According to DFT (r2SCAN), an O atom (bonded to 1 In and 2 Ga; 3.24 Å from the defect) at an O vacancy holding two H (charge 0; as two H on metals; the missing O was bonded to 1 In and 2 Ga; nearest metals Ga at 2.0 Å, In at 2.0 Å, Ga at 2.4 Å, Ga at 3.0 Å and Ga at 3.2 Å) in amorphous In-Ga-O with In:Ga = 1:5 (remark: not checked against measurements; a learned potential made the glass; with the core hole its sign may differ) has an O 1s XPS binding energy shift (initial-state approximation) referenced to the mean of all O sites in the defect-free film of 0.21 eV and a defect-induced initial-state shift in the O 1s binding energy of the same atom of 0.01 eV.

At the ωB97M-V//r²SCAN+rVV10 level, Hf(OEt)4 adsorbed on hydroxylated anatase TiO2(001), with 4.7 terminal OH per nm² (coverage 0.39 per nm², intact) (remark: not checked against measurements; the real surface's reconstruction is left out; counts from the monomer, though the vapour can be largely dimers) shows an adsorption energy E_ads (negative = exothermic) of -3.12 eV.

According to PBEsol on HSE06 geometries, Mn at the Si position (MnSi) in zinc blende Si0.5Ge0.5 (F-43m) (an ordered alloy, charge -1, spin 2, about Cs symmetry, nucleus: Si with 4 Ge at 2.37 to 2.41 Å, 3.95 Å from the atom with the most spin, mean of 3 alike) (remark: may be spin-contaminated) has a Voronoi atomic spin population ρ of 0.017 electrons.

At the transition-state theory on r²SCAN+rVV10 level, the reaction S-H* + WF6 → S-WF5* + HF (first ligand exchange) on zinc-blende ZnS(110), with one H2S for each top Zn, a third of them split into SH and H (1.22 nm² cell) (remark: this method missed its lab check on barriers; the reference surface relaxed to a lower form) shows a base-10 logarithm of the per-site rate (s⁻¹, per free site) of barrier crossing from the gas at 1 Torr and 100 °C of -7.6, a base-10 logarithm of the per-site rate (s⁻¹, per free site) of barrier crossing from the gas at 1 Torr and 200 °C of -5.8, a base-10 logarithm of the per-site rate (s⁻¹, per free site) of barrier crossing from the gas at 1 Torr and 300 °C of -4.7, a base-10 logarithm of the per-site rate (s⁻¹, per free site) of barrier crossing from the gas at 1 Torr and 400 °C of -3.9, a log10 k (s⁻¹) for barrier crossing from the adsorbed state, 100 °C of 1.2 and a log10 k (s⁻¹) for barrier crossing from the adsorbed state, 200 °C of 3.6.

According to DFT (r2SCAN), S on O's site next to Sn on Si's site in alpha-quartz SiO2 (P3221) (net spin 1 μB at charge +3 and 0 μB at charge +2, in a metastable form at charge +3) (remark: it has rearranged away from the named sites; one charge is never the lowest (negative U); an unsure charge correction; one charge would lose its carrier to a band; this method missed its lab check) has a (+3/+2) defect level above the top of the valence band of -0.58 eV and a (+3/+2) defect level below the bottom of the conduction band of 7.19 eV.

According to PBEsol on r²SCAN geometries, In at the Si position (InSi) in Pd2Si (P-62m) (lowest of the nonequivalent sites, elemental-reference or zero-vacancy-energy bounds for the rich limits, equilibrium with other compounds disregarded) (remark: not checked against measurements) has a dissolution energy of In from bulk In (Pd-rich) of -1.45 eV and a dissolution energy of In from bulk In (Si-rich) of 0.85 eV.

According to rev-vdW-DF2, Al(iPr-amd)I adsorbed on Al-terminated NiAl(100) (iPr-amd: N,N'-diisopropylacetamidinate) (remark: this method missed its lab check; some starts fell apart, so it may be short-lived) has a reaction energy of formation from solid aluminum and the gases CH4, NH3, HI and H2 of 2.10 eV.

At the r²SCAN on HSE06 geometries level, a Mg–Y defect pair (MgAl–YAl) in corundum (Al2O3) (charge 0, spin 1/2, about C1 symmetry, nucleus: Al with 6 O at 1.80 to 1.99 Å, 1.97 Å from the atom with the most spin) (remark: the sign means little, as η is near 1) shows a ²⁷Al nuclear quadrupole coupling constant (NQCC) of 3.73 MHz.

At the optB88-vdW//rev-vdW-DF2 level, SiH4 adsorbed on Si-terminated CoSi2(111) precovered with 4.0 (Cp) per nm² (1.49 nm² cell) (remark: the same calculation in rev-vdW-DF2 missed its lab check on clean surfaces; the layer has a lower arrangement that the search missed; the clean surface's cell may differ in width) shows an E_ads − E_ads(clean surface), positive if weaker of -0.09 eV.

According to DFT (r2SCAN), near-interfacial oxygen vacancy in the SiO2/GaN(1-100) system (1.5 Å inside amorphous SiO2 from interface 1, site coordinated by 2 Si, Fermi level at the valence band maximum of GaN, relative to O2 molecules) (remark: one site in one model; the defect moves or rebonds away from this site; not checked against measurements) has a defect formation energy E_f for q = +2 of 1.20 eV.

According to r²SCAN ΔSCF, a Ga–Sb defect pair (GaGe–SbGe) in diamond-cubic Ge (at the measured lattice, charge 0, atom: Ge with 1 Ga at 2.41 Å and 3 Ge at 2.44 Å, 2.4 Å from the defect) (remark: such values missed their lab check; one k-point can split like atoms by about 0.3 eV) has a Ge 2p core-level binding energy shift from the defect-free crystal of -0.29 eV, an initial-state component of the germanium 2p XPS chemical shift, referenced to the defect-free host of -0.28 eV and a final-state term of the Ge 2p CLS (referenced to the defect-free bulk) of -0.01 eV.

At the RPBE level, copper segregated at the Rh(111)∥TiN(001) coincidence interface (A = 1.00 nm² per solute, coincidence lattice of 16:11 surface meshes, azimuthal rotation 4.3°, TiN strained by 2.4% and -0.8%) (remark: the same calculation in r2SCAN missed its lab check; an idealized interface, with no sites tried inside the TiN) shows a free-surface minus interface segregation energy per solute atom (Rice-Wang, negative = embrittling), with the solute on the TiN fracture surface of 1.82 eV.

According to ωB97M-V/SMD//B3LYP-D4, the splitting of the Zn(OH)(H2O)2-OZn(OH)(H2O)2 cluster at its Zn-O linkage by H2PO4⁻ in aqueous medium (model for IGZO, ITO and other In, Ga, Zn or Sn oxides) (microsolvated by 3 additional H2O, etchant at 1 M, associative route (new group binds the metal first), not the lowest identified) (remark: this method missed its lab check; the metal has fewer neighbors than in many solids, so may react far more easily than its film; the metal may hold too few waters; ωB97M-V's barriers on metals are below measured ones; forms with a further bridge, which can be much lower, were left out) has an effective activation Gibbs energy at 25 °C (maximum rise above the lowest preceding minimum, reactants included) of 21.8 kJ/mol.

According to transition-state theory on HSE06//r²SCAN+rVV10 with r²SCAN+rVV10's prefactor, Au (isolated adatom) on HfO2 (monoclinic, bare (-111) face) (remark: the same calculation in r2SCAN+rVV10 missed its lab check on barriers) has a jump rate per path in the next-easiest direction after the easiest at 25 °C of 6.9e+06 s⁻¹, a jump rate per path in the next-easiest direction after the easiest at 100 °C of 9.5e+07 s⁻¹, a jump rate per path in the next-easiest direction after the easiest at 250 °C of 1.9e+09 s⁻¹ and a jump rate per path in the next-easiest direction after the easiest at 400 °C of 9.8e+09 s⁻¹.

At the RPBE level, SrF2 (Fm-3m) (fluorite-type structure, in shear on (001) along [110], other stresses relaxed) shows a Cauchy shear stress at 1.4% shear strain of 0.33 GPa, a Cauchy shear stress at 3.5% shear strain of 0.81 GPa, a Cauchy shear stress at 7% shear strain of 1.58 GPa, a Cauchy shear stress at 10.5% shear strain of 2.29 GPa, a Cauchy shear stress at 14% shear strain of 2.89 GPa and a Cauchy shear stress at 17.5% shear strain of 3.32 GPa.

At the RPBE level, O in an interstitial site at the (11-21) twin boundary of WC-structured TaN (1 solute atom per 0.66 nm²) (remark: not checked against measurements) shows a change in ideal work of separation per segregant atom, Rice-Wang thermodynamic model, segregant at its most favourable site on either fracture surface (negative if embrittling) of -4.07 eV.

According to HISS, an O vacancy near the interface of Al2O3 on SiO2 on Si(001) (lower Si(001)/a-SiO2 interface (interface 4), 2.6 Å into the a-SiO2, site bonded to 2 Si) (remark: one site in one model; the defect moves or rebonds away from this site; the same calculation in HSE06 missed its lab check) has an effective Hubbard correlation energy U of the defect at charge +1 of -0.89 eV.

According to r²SCAN + T-matrix, interstitial Si (Si_i) in c-BN (charge state q = 0) (remark: not checked against measurements) has a lowest resonance frequency in phonon scattering from the phase shifts, including broad resonances of 5.8 THz.

According to RPBE//rev-vdW-DF2, the reaction SiH4* → SiH3* + H* on Si-terminated Mo3Si(110) precovered with 8.9 Cl per nm² (1.35 nm² cell) (remark: the layer rearranges into a higher form than its reference, and a lower one may exist) has a barrier height from the adsorbed reactant to the transition state of 2.08 eV, a reverse activation energy relative to the separately adsorbed products of 0.65 eV and an ETS − E(gas-phase reactant) of 2.12 eV.

At the DFT (r2SCAN) level, an excess Ba atom dissolved in porous OSG (SiCOH) at two methyl groups per three Si (charge state +2, averaged over cells) (remark: the glass is a bond-switching model) shows a Bader atomic charge of Ba at the TS of the hop of 1.75 e, a transition-state total magnetic moment for migration of 0.0 μ_B, a closest-atom distance from Ba in the transition-state configuration for migration of 2.61 Å and a strain energy of the amorphous host at the migration saddle point of 1.22 eV.

At the B3LYP-D4/C-PCM level, the second transition state in the aqueous oxidation of the Ge-Ge bond of GeH2(OH)-GeH3 (a cluster model of germanium) by H2O2 with HF (3 further explicit waters, etchant at 1 mol/L, its parts already together, multistep oxidation; at this point: Ge-F forms, Ge-O forms, Ge-Ge breaks, O-O breaks and H transfer) shows a Ge–Ge(leaving group) distance of 2.571 Å and a magnitude of the imaginary frequency ν‡ of 645 1/cm.

According to ωB97M-V/SMD//B3LYP-D4 with 12 explicit outer waters plus a DLPNO-CCSD(T) correction found without them, the aqueous equilibrium [Al(H2O)6]³⁺ + C9H6NO⁻ ⇌ [Al(C9H6NO)(H2O)4]²⁺ + 2 H2O (ligand, in any protonation state: 8-hydroxyquinolinate) (remark: the same calculation in ωB97M-V/SMD missed its lab check; the method's mean absolute error on like measurements is 2.3 log units) has a log K for binding at 25 °C of 11.5.

At the DFT (r2SCAN) level, an O vacancy with 2 Y in place of 2 Hf beside it near the interface of monoclinic HfO2(001) on amorphous SiO2 (0.2 Å into the monoclinic HfO2 from interface 1) (remark: one site in one model; a metastable level in HSE06; the same calculation in HSE06 missed its lab check) shows a (-1/-2) charge transition level above the VBM of monoclinic HfO2 of 2.56 eV.

According to DFT (r2SCAN), an ordered alloy with O on 1 of 8 N sites in TiN (Fm-3m) (neutral Ti8N7O cell of symmetry Fm-3m, in tension along [100], other stresses relaxed) has a σ_true at 1% tensile strain of 4.97 GPa, a σ_true at 2.5% tensile strain of 11.3 GPa, a σ_true at 5% tensile strain of 19.1 GPa, a σ_true at 7.5% tensile strain of 24.7 GPa, a σ_true at 10% tensile strain of 28.3 GPa and a σ_true at 11.2% tensile strain of 29.3 GPa.

According to HSE06 on r²SCAN geometries, an O atom (bonded to 2 Ga and 1 Zn at 1.80 to 1.99 Å) in amorphous Ga-Zn oxide (Ga:Zn = 2:1) (defect-free, quenched sample 6) (remark: such values missed their lab check; a learned potential made the glass) has a ¹⁷O quadrupolar coupling constant C_Q of 4.77 MHz.

According to LAK on r²SCAN geometries, BP (F-43m) with S on 1.56% of the P sites (6.7×10²⁰ cm⁻³) (periodic array of neutral dopants, at the undoped r2SCAN lattice, no spin-orbit coupling) (remark: not checked against measurements) has an EF − EC of 0.181 eV.

According to r²SCAN+rVV10, zinc-blende-type AlN alloyed with Li and Si at cation fractions of 4.17% and 8.33%, respectively (zero external stress, random alloy modelled by one Al42Si4Li2N48 SQS) has an average effective coordination number of Al of 3.9, an average bond distance of Al to its bonded neighbors of 1.884 Å, an average effective coordination number of Li of 4.0, an average bond distance of Li to its bonded neighbors of 2.021 Å, an average effective coordination number of Si of 3.9 and an average bond distance of Si to its bonded neighbors of 1.772 Å.

According to HSE06-D3//r²SCAN+rVV10, Zr(NMe2)4 adsorbed on Si(111), with one Cl on each top Si atom (molecular adsorption, coverage 0.87 nm⁻²) (remark: not checked against measurements; the gap nearly closes, so it's sensitive to the cell and method) has an adsorption energy E_ads (negative = exothermic) of -0.68 eV.

At the r²SCAN+rVV10 with HSE06 band edges level, Au at the Al position (AuAl) in ordered In0.75Al0.25As (P-43m) (alloy with an ordered atomic arrangement) (remark: a lower state may be missing; a further charge may be stable) shows a most positive thermodynamically stable charge state of 0.00 e.

At the CCSD(T)//ωB97X-D3(BJ) level, the gas-phase reaction e + Mo(C4H6)(CO)2 → CO⁺ + Mo(C4H6)(CO) + 2e (ligand: butadiene) (remark: not checked against measurements) shows a thermochemical onset at 0 K of 15.83 eV.

At the r²SCAN on HSE06 geometries level, C on O's site next to Si on Zr's site in monoclinic ZrO2 (P21/c) (charge -1, spin 1/2, on the O site with 4 Zr at a mean 2.21 Å, about C1 symmetry, nucleus: Zr with 6 O at 2.03 to 2.35 Å and 1 C at 2.35 Å, 2.35 Å from the atom with the most spin) (remark: this charge is never the stable one; the isotropic part lacks core polarization; in a test radical the isotropic part was over 25% off the all-electron value) shows a b(⁹¹Zr) (axial hf coupling, A∥ = a + 2b) of -3.64 MHz.

At the r²SCAN ΔSCF level, an O atom (bonded to 3 Hf at 2.01 to 2.12 Å; 2.9 Å from the defect's centre; 3.4 Å into the monoclinic HfO2(001) from the electrode's outer plane) at N on O's site (1.7 Å into the monoclinic HfO2(001) from the electrode's outer plane) in a stack of monoclinic HfO2(001) film with Ti3AlC(001) top and bottom electrodes (remark: atoms' shifts narrowly missed their lab check; one small model of the interface; atoms move off their sites; the stack's own moments are left out; the shift's zero is unsure by a few tenths of an eV) shows an O 1s binding energy shift referenced to the average in defect-free monoclinic HfO2(001) at 3–5.5 Å from the metal of -0.58 eV.